DFT results

[RPBE] single Rh atom adsorbed on Ir(111), unreacted with the surface (remark: the same calculation in r2SCAN+rVV10 missed its lab check): adsorption energy relative to the isolated gas-phase atom (positive = exothermic) = 3.97 eV
[r2SCAN ΔSCF on r2SCAN+rVV10 geometries] Al₂O₃ (amorphous, 7.2 surface OH per nm²), surface Al atom (bonded to 4 O; 3.0 Å below the adsorbate-free surface's top heavy atom) beside reacted W(NtBu)2(NMe2)2 (turned into C12H31N4W (with H from the slab, on O)), coverage 0.45 per nm² (remark: its lab check passed, but had no case like this; one small patch, and a learned potential made the glass; the surface is metastable, as it has a lower form; other products may be lower): binding energy offset of the aluminum 2p3/2 photoemission peak from the substrate's own peak = 0.14 eV, Al 2p3/2 XPS shift due to initial-state effects, measured from the substrate's own peak = 0.03 eV, relaxation contribution to the Al 2p3/2 chemical shift with respect to the substrate peak = 0.11 eV
[r2SCAN+rVV10] Pca2₁ Hf₀.₅Zr₀.₅O₂ with 6.25% Ce on the cation sites, stress-free, one quasi-random Hf15Zr15Ce2O64 cell (remark: not checked against measurements): bulk modulus (Voigt–Reuss–Hill average) = 217 GPa, Hill average of the shear modulus, μ_H = 110 GPa
[r2SCAN] Mo (Im-3m), Cu on Mo's site (remark: the same calculation in PBEsol missed its lab check): elastic dipole P, with P_ij = P δ_ij (positive for expansion of the host) = -5.4 eV
[r2SCAN ΔSCF on r2SCAN+rVV10 geometries] pristine β-Si₃N₄(0001), surface Si atom (bonded to 3 N, and to Cl of the adsorbate; 0.4 Å below the adsorbate-free surface's top heavy atom; one of 3 alike) beside intact adsorbed BCl3, coverage 0.67 per nm² (remark: its lab check passed, but had no case like this; the surface is metastable, as it has a lower form; at best metastable, as a reacted form is lower): Si 2p3/2 core ionization energy (relative to the vacuum level of the surface with no adsorbate, calibrated using one experimental peak) = 107.54 eV, binding energy offset of the silicon 2p3/2 photoemission peak from the substrate's own peak = 0.73 eV, Si 2p3/2 XPS shift due to initial-state effects, measured from the substrate's own peak = 0.83 eV, relaxation contribution to the Si 2p3/2 chemical shift with respect to the substrate peak = -0.10 eV
[r2SCAN] magnesium oxide (MgO) (No. 225), 1/2[1-10](110) slip, under 2% compressive biaxial strain in the plane (remark: not checked against measurements): unstable SFE with out-of-plane relaxation only = 1263 mJ/m², normalised shear displacement at the peak of the γ-line, out-of-plane relaxation only = 0.5, ideal shear strength (atoms relaxed only normal to the slip plane) = 16.31 GPa
[HSE06] Si dangling bond back-bonded to two Si atoms and one O atom near the interface of a Si(001)/SiO₂/La-doped HfO₂ stack, 0.5 Å into the Si from interface 1, the upper (001) face of Si against SiO2 (remark: one site in one model; this method failed its lab check): +1/0 trap level above the silicon valence band edge = 0.22 eV, 0/-1 trap level above the silicon valence band edge = 1.12 eV
[HSE06-D3(BJ) on r2SCAN+rVV10 geometries] one selenium atom on defect-free free-standing hexagonal bilayer SiO₂ (remark: r2SCAN+rVV10 missed the one such barrier measured; the atom probably desorbs more easily than it passes; partly strain, at r2SCAN+rVV10's lattice constant): sheet-crossing barrier E_b referenced to the landing site = 1.14 eV
[r2SCAN] single H2O inserted as an intact molecule or an OH pair into an a-InGaZnO₄ model cooled at 3 K/ps, at a site beside a void where it rests at charge 0 as two hydroxyls, with O bonded to In at 2.20 Å, In at 2.29 Å, In at 2.44 Å, and O bonded to Ga at 1.91 Å, Zn at 1.98 Å, Fermi level at the conduction band minimum, against water vapour (remark: a learned potential made the glass; not checked against measurements, and a related check on crystals missed; without dispersion; one site in one model): formation energy of the defect in the 0 charge state = -1.25 eV
[r2SCAN+rVV10] supported Au_5 cluster on bare ZrN(100), lowest flat-lying form: min. d(Au–Au), intracluster = 2.60 Å, d_min(Zr_surf) = 2.73 Å, net Bader charge of the cluster = -2.22 e, Σm_Hirshfeld over the cluster atoms (spin only) = 0.0 Bohr magnetons, cluster–support adhesion energy, E_adh (gas-phase cluster fixed in the adsorbed geometry as reference, positive for binding) = 10.82 eV
[rev-vdW-DF2] adsorbed RuHF₄ on Ru(0001): q_Bader(ads) = -1.29 e, adsorption-induced work function change at a coverage of one adsorbate per 1.02 nm² = 1.08 eV, highest-frequency harmonic mode of the adsorbate = 1561 1/cm
[PBEsol on HSE06 geometries] alpha-quartz SiO2 (P3221), C on Si's site, charge +1, spin 1/2, about C1 symmetry, nucleus: Si with 4 O at 1.61 to 1.62 Å, 3.49 Å from the atom with the most spin: site spin magnetisation (Voronoi-cell integration) = 0.000 electrons
[HSE06 on r2SCAN geometries] amorphous In-Ga-O with In:Ga = 3:1, O atom (bonded to 1 In and 2 Ga; 3.43 Å from the defect) at interstitial H (charge +1; as a hydroxyl; nearest metals In at 2.4 Å, Ga at 2.7 Å, In at 2.7 Å, In at 2.8 Å and In at 2.9 Å) (remark: such values missed their lab check; a learned potential made the glass): electric quadrupole coupling constant C_Q of the O-17 nucleus = 3.39 MHz
[r2SCAN with semicore states] amorphous In-Zn-O with In:Zn = 1:2, O atom (bonded to 1 In and 3 Zn at 1.91 to 2.21 Å), defect-free, quenched sample 2 (remark: such values missed their lab check; a learned potential made the glass): electric quadrupole coupling constant C_Q of the O-17 nucleus = 4.79 MHz
[RPBE//r2SCAN+rVV10] otherwise hydrogen-passivated Ge(001)(2×1) with one antimony atom incorporated as the first atom's intradimer neighbour, reaction Cl* + H* → HCl(g) (recombinative desorption) at neighbouring atoms of two dimers in one row (Ge-Cl and Ge-H), no H on Sb, 2.56 nm² cell (remark: not checked against measurements): ΔE to the non-interacting products (reaction energy) = 1.60 eV
[r2SCAN+rVV10] orthorhombic Pca2_1 HfO₂ with Y and Gd on 3.12% and 3.12% of the cation sites and compensating V_O on 1.56% of the O sites, stress-free, one quasi-random Hf30YGdO63 cell, uniform polarization reversal with the polar and spacer layers swapping roles (remark: not checked against measurements; another path to the same state is lower): barrier height for polarization switching = 94.3 meV per formula unit
[PBEsol + Landauer transport] Σ = 3 (110)_1/(114)_2 asymmetrical [1-10] tilt boundary in b.c.c. tungsten (remark: the same calculation in r2SCAN missed its lab check): areal resistance = 1.49 fΩ m², mean electron reflectivity seen from the (110) grain = 56.1 %, mean electron reflectivity seen from the (114) grain = 59.5 %, specific Landauer conductance (per unit area) = 0.3873 ×10¹⁵ S/m²
[r2SCAN] CeO2 (Fm-3m), fluorite-type structure, in tension along [111], other stresses relaxed: true tensile stress at 15% strain = 11.5 GPa, true tensile stress at 17.5% strain = 11.4 GPa, true tensile stress at 20% strain = 11.1 GPa
[rev-vdW-DF2] SiH₃I(ads) → SiH₃(ads) + I(ads) on Si-terminated C54-phase TiSi₂(111) (remark: it probably has a faster way to split): d(Si–I) at the transition state for the bond being cleaved = 2.79 Å, magnitude of the TS imaginary frequency with the slab atoms held fixed = 133 1/cm, q_ads(TS), net Bader charge = -0.16 e, ΔE_ZPE‡ for the forward reaction = -0.03 eV
[harmonic transition-state theory on rev-vdW-DF2] elementary step SiHCl₃* → SiCl₃* + H* on the Ni-terminated (100) surface of δ-Ni₂Si (axes b < a < c) (remark: this method missed its lab check on barriers; it probably has a faster way to split): log10(k_f/s⁻¹) at 200 °C = 12.9, log10(k_f/s⁻¹) at 300 °C = 13.0, log10(k_f/s⁻¹) at 400 °C = 13.0, 300 °C reverse rate constant per site at unit coverages, log10(k/s⁻¹) = 10.5, log10 of the reactive uptake coefficient per gas-surface collision at T = 300 °C = 0.0
[HSE06] wurtzite GaN containing 6.25 at.% boron relative to total cations, stress-free, one quasi-random Ga45B3N48 cell (remark: not checked against measurements): static dielectric constant perpendicular to c at fixed strain = 9.41, static k value along c at fixed strain = 10.43
[rev-vdW-DF2] bare (-111)-oriented monoclinic HfO₂ surface, ordered monolayer of the thiol C10H5F17S (R-SH → RS* + H*, R = 1H,1H,2H,2H-perfluorodecyl, H* on a surface anion), 2.29 molecules per nm², 1 per cell (remark: not checked against measurements): energy change per molecule on reaction of the gas with the uncoated surface (negative if energy is released) = -2.17 eV, reaction energy per unit area relative to the uncoated surface and gas-phase molecules (negative = favorable) = -5.0 eV/nm²
[TASK on r2SCAN+rVV10 geometries] a shorted capacitor of polar (Pca21) Hf0.5Zr0.5O2 (001) between Mo(110) electrodes, 8 cation planes thick, ordered alloy, bcc Mo strained to fit the film, abrupt single-domain model, polarization counted from cubic fluorite, with Ti in place of all the outermost cations at its top interface, at the bottom electrode (remark: the same calculation in r2SCAN+rVV10 missed its lab check; includes any change in the interface's bonding): electron barrier with polarization pointing away from the electrode minus that with it pointing toward the electrode = 0.29 eV
[r2SCAN with HSE06 band edges] ordered Hf₀.₅Zr₀.₅O₂ (No. 2), carbon substitutional on oxygen (C_O), an ordered alloy, on the 2i site with 1 Hf + 2 Zr + 1 O neighbours at a mean 2.20 Å (remark: an unsure finite-size correction; the host's gap may be too narrow): ε(4+/6+) − E_v = 2.05 eV, E_c − ε(4+/6+) = 3.33 eV, ε(3+/4+) − E_v = 2.30 eV, E_c − ε(3+/4+) = 3.07 eV